First-principles data

| Formula | Symmetry | Method | Average Bader volume per Ti atom [Å³] | Average Bader volume per W atom [Å³] | Average Bader volume per P atom [Å³] |
|---|---|---|---|---|---|
| P2TiW | P-3m1 | r²SCAN | 9.7 | 13.9 | 17.7 |